Calculated properties

Mg2CrF6 (space group P42/mnm) by r2SCAN+U shifted to the HSE06 gap -> refractive index at long wavelengths 1.42, electronic permittivity 2.03, refractive index at 589 nm 1.43, birefringence at long wavelengths 0.011, birefringence at 589 nm 0.011, Abbe number 98
C8H14O4 (space group P21/c) by r2SCAN+rVV10 shifted to the HSE06 gap -> refractive index at long wavelengths 1.54, electronic permittivity 2.36, refractive index at 589 nm 1.55, birefringence at long wavelengths 0.123, birefringence at 589 nm 0.131, Abbe number 62
MgTiMoO6 (space group P42nm) by r2SCAN shifted to the HSE06 gap -> refractive index at long wavelengths 2.50, electronic permittivity 6.23, refractive index at 589 nm 2.68, birefringence at long wavelengths 0.069, birefringence at 589 nm 0.055, onset of direct absorption at 1 per μm 3.10 eV
La4Ti3O12 (space group R-3) by r2SCAN shifted to the HSE06 gap -> refractive index at long wavelengths 2.24, electronic permittivity 5.02, refractive index at 589 nm 2.30, birefringence at long wavelengths 0.118, birefringence at 589 nm 0.128, Abbe number 27
KLi2CuI4 (space group I-42m) by r2SCAN+rVV10 shifted to the HSE06 gap -> refractive index at long wavelengths 1.92, electronic permittivity 3.68, refractive index at 589 nm 1.97, birefringence at long wavelengths 0.050, birefringence at 589 nm 0.055, Abbe number 24
HgNi2TeO6 (space group R3) by r2SCAN+U shifted to the HSE06 gap -> refractive index at long wavelengths 2.15, electronic permittivity 4.60, refractive index at 589 nm 2.24, birefringence at long wavelengths 0.059, birefringence at 589 nm 0.072, onset of direct absorption at 1 per μm 2.72 eV
LaSeF (space group P-6m2) by r2SCAN shifted to the HSE06 gap -> refractive index at long wavelengths 2.37, electronic permittivity 5.63, refractive index at 589 nm 2.57, birefringence at long wavelengths 0.107, birefringence at 589 nm 0.077, onset of direct absorption at 1 per μm 2.22 eV
Li3AcP2 (space group P-3m1) by r2SCAN shifted to the HSE06 gap -> refractive index at long wavelengths 3.02, electronic permittivity 9.14, refractive index at 589 nm 3.49, birefringence at long wavelengths 0.021, birefringence at 589 nm 0.056, onset of direct absorption at 1 per μm 1.57 eV
Ca2AgBiSe4 (space group P2/m) by r2SCAN+rVV10 shifted to the HSE06 gap -> refractive index at long wavelengths 2.86, electronic permittivity 8.20, refractive index at 589 nm 3.24, birefringence at long wavelengths 0.119, birefringence at 589 nm 0.235, onset of direct absorption at 1 per μm 1.89 eV
BiCrAsO6 (space group C2) by r2SCAN+U shifted to the HSE06 gap -> refractive index at long wavelengths 2.37, electronic permittivity 5.61, refractive index at 589 nm 3.01, birefringence at long wavelengths 0.245, birefringence at 589 nm 1.092, onset of direct absorption at 1 per μm 2.01 eV
Mn(CO3)2 (space group R-3) by r2SCAN+U+rVV10 shifted to the HSE06 gap -> refractive index at long wavelengths 2.17, electronic permittivity 4.70, refractive index at 589 nm 2.34, birefringence at long wavelengths 0.479, birefringence at 589 nm 0.583, Abbe number 7.3
GeSi7O16 (space group P3121) by r2SCAN shifted to the HSE06 gap -> refractive index at long wavelengths 1.54, electronic permittivity 2.37, refractive index at 589 nm 1.55, birefringence at long wavelengths 0.003, birefringence at 589 nm 0.003, Abbe number 87